Computed values

compound  symmetry  system  method  remark  result
Cu  Fm-3m  aluminum diffusion via vacancies, on the Cu sublattice, in a pair with one Cu vacancy  r2SCAN meta-GGA  this method missed its lab check on differences between solutes  activation energy of diffusion with equilibrium vacancies 1.87 eV; activation energy for diffusion with a frozen-in vacancy concentration 0.71 eV
transition structure for CrO(NH2)(OH)Cl2 formation by gas-phase addition of NH3 to CrO2Cl2  -  reaction path with 2S+1 = 1  ωB97X-D3(BJ)  -  absolute frequency of the imaginary mode 1057 cm^-1; Hirshfeld group charge Q of the atoms originating from the first reactant -0.11 e
ZrO2:Ce (Pca2₁, Ce on 6.25% of cation sites)  -  -2% biaxially strained (001) film, disorder represented by a single Zr30Ce2O64 SQS, concerted polarization flip along the tetragonal pathway  DFT (PBEsol)  the same calculation in r2SCAN+rVV10 missed its lab check; real films switch at far lower fields  intrinsic switching field from the maximum slope of the energy path, forward 8.6 MV/cm; homogeneous-switching coercive field from the path's steepest slope, backward 8.1 MV/cm
Be-Hf co-doped h-BN-like AlN (4.17% Be, 4.17% Hf of cation sites), constrained to be planar  -  cell and ions relaxed to zero stress, single Al44Be2Hf2N48 SQS cell  r2SCAN+rVV10  -  V per cation 19.63 Å3; lattice parameter ratio c/a 1.268
gaseous SiH(OH)3  -  name: trihydroxysilane  ωB97M-V//ωB97X-D3(BJ)  not checked against measurements; unsure, as CCSD(T) disagrees  vertical ionization energy 11.76 eV
wurtzite AlN alloyed with Be and Ti at 8.33% and 8.33% of the cation sites, respectively  -  cell and ions relaxed to zero stress, single Al40Be4Ti4N48 SQS cell  r2SCAN+rVV10  -  κ⊥ (static, perpendicular to c, fixed strain) 8.86; static dielectric constant parallel to c at constant strain, ε∥^S 11.51
reaction NbOCl2(g) + e⁻ → NbOCl⁺(g) + Cl⁻(g) + e⁻  -  -  PBE0-D3(BJ)//ωB97X-D3(BJ)  not checked against measurements  reaction threshold energy from thermochemistry at 0 K 9.19 eV
monoclinic HfO2  P21/c  N_O, O site, CN = 3 (Hf), d_avg = 2.08 Å, M = 0 μB (q = +3), 1 μB (q = +2), metastable at q = +2  HSE06 hybrid DFT  one charge is never the lowest (negative U)  ΔQ (+3/+2) 5.32 amu^½ Å; largest atomic displacement between the +3 and +2 charge states 0.81 angstrom
Si30C10O55H30 model of organosilicate glass (SiCOH) with a methyl-to-silicon ratio of 1:3  -  reaction Si-O + HF → Si-F + H-O of one molecule with one Si-O bond, for one 1.63 Å Si–O bond chosen for its low-energy transition state, attacked Si coordinated by 4 O, leaving O by 2 Si, Si–O–Si angle 127°  r2SCAN on r2SCAN+rVV10 geometries  barely checked against measurements; the glass is a bond-switching model; probably about 0.2 eV too low, to judge by coupled cluster on molecules  E(TS) − E(free molecule) − E(empty glass) 0.71 eV; activation energy relative to the molecule's lowest-energy state next to the bond 1.16 eV
Mo(110) slab with a p(2×1) array of O adatoms in threefold-coordinated hollows (½ monolayer)  -  F atom (in F3S; bonded to S; F-S 1.63 Å) of reacted SF6 (split into F3S (on O) and 3 × F (on Mo)), adsorption density 0.89 nm⁻²  r2SCAN ΔSCF on r2SCAN+rVV10 geometries  not checked against measurements; other products may be lower  chemical shift of the fluorine 1s binding energy relative to fluorine bonded to sulfur in SF6 vapour, corrected by adding the work function of the adsorbate-free surface -3.48 eV; initial-state contribution to the F 1s core-level shift relative to F bonded to S in gas-phase SF6, with the work function of the adsorbate-free surface added -0.37 eV; final-state term of ΔBE(F 1s) vs. F bonded to S in gas-phase SF6, after adding the work function Φ of the adsorbate-free surface -3.11 eV
5-layer stack of WS2 in AbA BcB CbC AcA CaC stacking  -  bottom-up stacking notation, uppercase anions  r2SCAN+rVV10  not checked against measurements  ⟨φ⟩_2 − ⟨φ⟩_1 (layer averages of the electrostatic potential at the atoms, numbered from the lowest layer) -47.1 mV; transferred electron density Δn from layer 1 (lower) to layer 2 (upper) 1.66 ×10¹² cm⁻²; ⟨φ⟩_3 − ⟨φ⟩_2 (layer averages of the electrostatic potential at the atoms, numbered from the lowest layer) 0.3 mV; transferred electron density Δn from layer 2 (lower) to layer 3 (upper) 0.00 ×10¹² cm⁻²; ⟨φ⟩_4 − ⟨φ⟩_3 (layer averages of the electrostatic potential at the atoms, numbered from the lowest layer) 54.9 mV; transferred electron density Δn from layer 3 (lower) to layer 4 (upper) -1.69 ×10¹² cm⁻²
TiAl  P4/mmm  nitrogen trapped by the aluminum vacancy  r2SCAN meta-GGA  not checked against measurements; run without spin, though r2SCAN would give the crystal moments  log10 of the vacancy concentration per host atom required to trap 50% of the N at 100 °C -11.3; log10 of the vacancy concentration per host atom required to trap 50% of the N at 400 °C -6.5; log10 of the vacancy concentration per host atom required to trap 50% of the N at 800 °C -4.3
gaseous iBu  -  name: isobutyl radical  CCSD(T)//ωB97X-D3(BJ)  -  adiabatic electron affinity EA_ad 0.10 eV
electron-impact ion-pair formation from gas-phase GeCl2(C2H4) producing GeCl2⁻ and C2H4⁺  -  -  r2SCAN-D4//ωB97X-D3(BJ)  not checked against measurements  reaction threshold energy from thermochemistry at 0 K 8.94 eV
Si2H6* dissociation to 2 SiH3* on Rh(111) pre-covered with 9.9 Si atoms/nm²  -  periodic surface cell of 1.01 square nanometres  harmonic transition-state theory on RPBE//rev-vdW-DF2  -  log10 of the reverse rate constant in s⁻¹ at 300 °C, per site at unit coverages -4.1; log10 of the reaction probability per gas-surface collision at 300 °C -12.0
gas-phase TiF4(NH3) fragmentation yielding TiF4 and NH3  -  -  PBE0-D3(BJ)//ωB97X-D3(BJ)  not checked against measurements  BDE(0 K) 0.73 eV
gas-phase dissociative ionization e⁻ + AlMeBr → AlMe + Br⁺ + 2 e⁻  -  -  CCSD(T)//ωB97X-D3(BJ)  not checked against measurements  reaction threshold energy from thermochemistry at 0 K 14.53 eV
amorphous indium gallium zinc oxide with an atomic ratio of In:Ga:Zn = 5:1:6  -  O atom (bonded to 4 Zn; 3.41 Å from the defect) at an O vacancy (charge 0; the missing O was bonded to 2 In and 2 Zn; nearest metals Zn at 2.1 Å, In at 2.3 Å, Zn at 2.3 Å, In at 2.5 Å and Zn at 2.9 Å)  r2SCAN meta-GGA  not checked against measurements; a learned potential made the glass; it may ionize in a larger cell; with the core hole its sign may differ  initial-state O 1s binding energy relative to the average for oxygen in the defect-free film 0.13 eV; ΔEB(O 1s, initial state) with respect to the same site in the defect-free cell 0.26 eV
β-Ga2O3 (C2/m) with 8.33% Hf occupancy of the Ga sublattice (N_Hf = 3.2×10²¹ cm⁻³)  -  ordered neutral dopants, site CN = 6 (O neighbors), undoped-host lattice (r2SCAN), w/o SOC  HSE06 on r2SCAN geometries  not checked against measurements  shift of the valence band maximum on doping, referenced to the host atomic cores -0.149 eV; fraction of spectral weight preserved at the valence band edge 93 %; Hf contribution to the valence band maximum 0.2 %; change in CBM energy due to doping, with the host atom cores as reference -0.176 eV; band-unfolding weight of the CBM state 95 %; CBM weight on Hf 2.2 %
gas-phase fragmentation of Mo(N2) into atomic molybdenum and N2  -  -  CCSD(T)//ωB97X-D3(BJ)  not checked against measurements  BDE(0 K) 0.00 eV
osbornite (TiN)  -  O_N-Vac_N complex, minimum-energy geometry along the jump path  r2SCAN meta-GGA  a rival form or path lies close; not checked against measurements  relaxation volume 0.2 Å3
RuAl(110) + 16.0 N/nm² (adsorbed on the bare surface)  -  in-plane supercell area: 1.00 nm2  r2SCAN+rVV10  a rebuilt layer, which a real surface needn't reach; r2SCAN+rVV10's magnetism here may be an artefact  average Bader charge before modification on lifted surface Al bonded to 3 added N 1.72 e; ⟨q_Bader⟩ after modification, lifted surface Al bonded to 3 added N 2.43 e; mean intact Al–Ru back-bond length prior to modification for a raised surface Al atom that binds 3 added N 2.578 angstrom; average post-modification Al–Ru bond distance over the unbroken backbonds of lifted surface Al coordinated to 3 added N 2.637 angstrom
gas-phase reaction TeH(SiH3) → TeH + SiH3  -  -  a collision-limit estimate on ωB97M-V//PBE0-D3(BJ)  not checked against measurements; spin-orbit coupling is treated only roughly  log10(k∞,max/s⁻¹) at 200 °C -11.7; log10(k∞,max/s⁻¹) at 300 °C -6.8; log10(k∞,max/s⁻¹) at 400 °C -3.3
amorphous indium gallium zinc oxide with an atomic ratio of In:Ga:Zn = 3:1:1  -  Ga atom (with a share of the trapped electrons; neighbours O at 1.91, 1.93, 2.06 and 2.23 Å; nearest metal In at 2.68 Å; 1.56 Å from the defect) at an O vacancy (charge 0; the missing O was bonded to 1 In and 2 Ga; nearest metals Ga at 1.6 Å, In at 1.7 Å, Ga at 2.4 Å, Zn at 2.6 Å and In at 3.4 Å)  HSE06 on r2SCAN geometries  such values missed their lab check; a learned potential made the glass  C_Q(⁷¹Ga) 19.0 MHz; quadrupolar asymmetry 0.13